First-principles data

Task: estimate the HSE06 + SOC result for electrons in sulvanite Cu3NbSe4 (space group P-43m).
Answer: (PF/τ)_max (300 K) 14 ×10¹⁰ W/(m K² s), (PF/τ)_max (600 K) 34 ×10¹⁰ W/(m K² s) and (PF/τ)_max (900 K) 46 ×10¹⁰ W/(m K² s)

Task: estimate the r2SCAN + SOC result for n-type carriers in TeO₂ (space group Pmc2₁).
Answer: (PF/τ)_max (300 K) 15 ×10¹⁰ W/(m K² s), (PF/τ)_max (600 K) 35 ×10¹⁰ W/(m K² s) and (PF/τ)_max (900 K) 53 ×10¹⁰ W/(m K² s)

Q: What does HSE06 + SOC give for p-type carriers in itsiite (Ba₂CaSi₄B₂O₁₄) (remark: The holes are so heavy that they may hop rather than move in bands, which the calculation assumes)?
A: The (PF/τ)_max (300 K) is 1.4 ×10¹⁰ W/(m K² s), the (PF/τ)_max (600 K) is 3.0 ×10¹⁰ W/(m K² s) and the (PF/τ)_max (900 K) is 3.1 ×10¹⁰ W/(m K² s).

Task: estimate the HSE06 + SOC result for n-type carriers in antifluorite Mg₂Ge.
Answer: peak thermoelectric power factor per relaxation time at 300 K for a thermopower magnitude of 100 μV/K or more 6.8 ×10¹⁰ W/(m K² s), peak thermoelectric power factor per relaxation time at 600 K for a thermopower magnitude of 100 μV/K or more 24 ×10¹⁰ W/(m K² s) and peak thermoelectric power factor per relaxation time at 900 K for a thermopower magnitude of 100 μV/K or more 65 ×10¹⁰ W/(m K² s)

Q: What does HSE06 + SOC give for p-type carriers in Ba₂MgP₂ (space group Cmc2₁)?
A: The (PF/τ)_max (300 K) is 7.2 ×10¹⁰ W/(m K² s), the (PF/τ)_max (600 K) is 19 ×10¹⁰ W/(m K² s) and the (PF/τ)_max (900 K) is 28 ×10¹⁰ W/(m K² s).

Q: What does r2SCAN + SOC give for n-type carriers in Ba₂WO₅ (space group Pnma)?
A: The (PF/τ)_max (300 K) is 16 ×10¹⁰ W/(m K² s), the (PF/τ)_max (600 K) is 23 ×10¹⁰ W/(m K² s) and the (PF/τ)_max (900 K) is 26 ×10¹⁰ W/(m K² s).

Task: estimate the HSE06 + SOC result for p-type carriers in LiSr₂Ge₃ (space group Fmmm).
Answer: (PF/τ)_max (300 K) 0.088 ×10¹⁰ W/(m K² s), (PF/τ)_max (600 K) 0.20 ×10¹⁰ W/(m K² s) and (PF/τ)_max (900 K) 0.20 ×10¹⁰ W/(m K² s)

Q: What does HSE06 + SOC give for n-type carriers in ordered GaSb₀.₂₅As₀.₇₅ (space group P-43m)?
A: The (PF/τ)_max (300 K) is 3.5 ×10¹⁰ W/(m K² s), the (PF/τ)_max (600 K) is 13 ×10¹⁰ W/(m K² s) and the (PF/τ)_max (900 K) is 30 ×10¹⁰ W/(m K² s).

Task: estimate the HSE06 + SOC result for n-type carriers in Na₄OBr₂ (space group I4/mmm).
Answer: (PF/τ)_max (300 K) 2.4 ×10¹⁰ W/(m K² s), (PF/τ)_max (600 K) 6.6 ×10¹⁰ W/(m K² s) and (PF/τ)_max (900 K) 12 ×10¹⁰ W/(m K² s)

Q: What does HSE06 + SOC give for n-type carriers in 2H-WSe₂ (space group P6₃/mmc)?
A: The (PF/τ)_max (300 K) is 17 ×10¹⁰ W/(m K² s), the (PF/τ)_max (600 K) is 54 ×10¹⁰ W/(m K² s) and the (PF/τ)_max (900 K) is 90 ×10¹⁰ W/(m K² s).

Q: What does r2SCAN + SOC give for holes in RbY2CuS4 (space group Cmcm) (remark: The undoped crystal's own electrons and holes change the coefficient by 10 μV/K or more up to 10¹⁸ per cm³ at 900 K, and the second set's often at heavier doping and lower temperature too. Those values hang on the gap, and on giving electrons and holes the same relaxation time. r2SCAN usually makes a gap too narrow. HSE06 gives these bands a gap of 1.98 eV)?
A: The peak thermoelectric power factor per relaxation time at 300 K for a thermopower magnitude of 100 μV/K or more is 6.8 ×10¹⁰ W/(m K² s).

Q: What does r2SCAN + SOC give for p-type carriers in ordered Mg₀.₇₅Zn₀.₂₅O (space group Pm-3m)?
A: The (PF/τ)_max (300 K) is 37 ×10¹⁰ W/(m K² s), the (PF/τ)_max (600 K) is 67 ×10¹⁰ W/(m K² s) and the (PF/τ)_max (900 K) is 93 ×10¹⁰ W/(m K² s).